When the band of the antisymmetric N-C stretch of CH3 bonded to N (mixed with the rock of CH3 bonded to N; skeletal bend at Si bonded to two C, N and O; one mode per cell) at the reacting site after the step O-H* + SiMe2(NMe2)2 → O-SiMe2(NMe2)* + HNMe2 on α-cristobalite SiO2(101) with 4.9 single silanols per nm² (1.6 nm² cell) is calculated with rev-vdW-DF2 (remark: the product may have lower forms), the bond length averaged over the stretching bonds is 1.474 Å. We ran r2SCAN+rVV10 on the band of the Ge-H stretch of GeH2 bonded to two Si (the lower in wavenumber of 2 such; one mode per cell) at the reacting site before the step Cl* + H* → HCl(g) (with both atoms from the first of two neighbouring top atoms that aren't dimerised (SiH-Cl and GeH-H); each site atom also has an outer H) on Si(001)-(2×1) surface terminated with hydrogen except at the reaction site (A_cell = 2.4 nm²) and found that its bond length averaged over the stretching bonds is 1.539 Å and its Cartesian IFC between the bonded atoms in the bond direction is 14.8 eV/Å².